Computed values

PBE+SOC gives rock salt magnesium telluride a Hill-averaged shear modulus G_H of 30.54 GPa, an E_VRH of 75.06 GPa, an elastic constant C11 of 88.80 GPa, an elastic constant C12 of 24.76 GPa and an elastic constant C44 of 29.60 GPa. PET-OMAD-S (machine-learned potential) gives rhombohedral Pt₃Pb₂TeS [R3m] (remark: doubtful: it relaxed to a cell whose proportions differ from the given one's by over 8%) a Hill-averaged shear modulus G_H of 9.72 GPa, an E_VRH of 27.72 GPa, an elastic constant C11 of 65.79 GPa, an elastic constant C12 of 58.29 GPa, an elastic constant C13 of 57.35 GPa and an elastic constant C33 of 87.27 GPa. PET-OMat-S (machine-learned potential) predicts that Ga4PAs2Sb [Pmm2] has a Hill-averaged shear modulus G_H of 36.88 GPa, an E_VRH of 91.12 GPa, a Poisson's ratio ν_H in the Hill approximation of 0.235, a Vickers hardness (empirical model) of 5.570 GPa, an aggregate compressional wave velocity V_P of 4.646 km/s and a v_t (polycrystal) of 2.734 km/s. PET-OMat-S (machine-learned potential) predicts that rhombohedral HfNb₂CrC₄ [R3m] has a Hill-averaged shear modulus G_H of 153.6 GPa, an E_VRH of 382.1 GPa, an elastic constant C11 of 450.8 GPa, an elastic constant C12 of 147.9 GPa, an elastic constant C13 of 159.7 GPa and an elastic constant C33 of 401.9 GPa. MACE-MPA-0 (machine-learned potential) predicts that InGa2AlSb4 [P1] (P1 order with 67% unlike pairs) has a Hill-averaged shear modulus G_H of 23.01 GPa, an E_VRH of 59.40 GPa, a maximum zone-centre vibrational frequency of the computational cell of 291.6 1/cm, an energy relative to the ordered Cm structure of 0.181 meV per atom, a Poisson's ratio ν_H in the Hill approximation of 0.291 and a Vickers hardness (empirical model) of 3.474 GPa. MACE-MPA-0 (machine-learned potential) gives tetragonal Li₂Ni₂CS [P4mm] a Hill-averaged shear modulus G_H of 28.91 GPa, an E_VRH of 76.68 GPa, an elastic constant C11 of 206.0 GPa, an elastic constant C12 of 45.04 GPa, an elastic constant C13 of 27.15 GPa and an elastic constant C33 of 97.80 GPa. PET-MAD-S 1.6 (machine-learned potential) gives cinnabar-type cadmium(II) telluride (lattice fixed to that of HgTe) (remark: doubtful) a Hill-averaged shear modulus G_H of 15.08 GPa, an E_VRH of 39.38 GPa, an elastic constant C11 of 50.74 GPa, an elastic constant C12 of 19.46 GPa, an elastic constant C13 of 27.43 GPa and an elastic constant C33 of 55.83 GPa. Experimentally, unstrained CdTe (F-43m) has a shear modulus of 14.2 GPa. Experimentally, unstrained CdTe (zincblende, F-43m) has a Young's modulus of 37 GPa. PET-OMAD-S (machine-learned potential) gives NbSnC2 [P-3m1] a Hill-averaged shear modulus G_H of 61.21 GPa, an E_VRH of 159.7 GPa, an elastic constant C11 of 284.3 GPa, an elastic constant C12 of 187.6 GPa, an elastic constant C13 of 66.43 GPa and an elastic constant C33 of 146.7 GPa. MACE-MPA-0 (machine-learned potential) gives monoclinic CaZn₃O₄ [Pm] a Hill-averaged shear modulus G_H of 27.72 GPa and an E_VRH of 76.53 GPa. EAM (force field) gives orthorhombic TaW₄ [Fmmm] a Hill-averaged shear modulus G_H of 133.7 GPa, an E_VRH of 346.5 GPa, a Poisson's ratio ν_H in the Hill approximation of 0.296, an aggregate compressional wave velocity V_P of 4.955 km/s, a v_t (polycrystal) of 2.668 km/s and a Debye temperature Θ_D from the average sound velocity of 350.5 K. Experiment gives Ta0.20W0.80 (alloy, A2 (bcc), Im-3m) a Debye temperature of 354 K (calorimetric, low-temperature limit). Experiment gives Ta0.2W0.8 (alloy, Im-3m) a Young's modulus of 321 GPa (polycrystal, powder metallurgy, read from smoothed curve). PET-OMat-S (machine-learned potential) gives PtNiGeSi [Pm] a Hill-averaged shear modulus G_H of 58.53 GPa and an E_VRH of 155.6 GPa. PET-OMAD-S (machine-learned potential) predicts that trigonal Hf₄TiTa₅Si₆ [P3] has a Hill-averaged shear modulus G_H of 77.13 GPa, an E_VRH of 200.4 GPa, an elastic constant C11 of 298.4 GPa, an elastic constant C12 of 142.9 GPa, an elastic constant C13 of 73.86 GPa and an elastic constant C33 of 320.9 GPa.